| formula | space group | functional | result |
|---|---|---|---|
| Ba2CoF6 | I4/mmm | r²SCAN+U | average Bader charge of Ba 1.72 e; average Bader charge of Co 1.52 e; average Bader charge of F -0.83 e |
| SrCu(SeO4)2 | P-1 | r²SCAN+U | average Bader charge of Sr 1.72 e; average Bader charge of Cu 1.37 e; average Bader charge of Se 2.93 e; average Bader charge of O -1.12 e |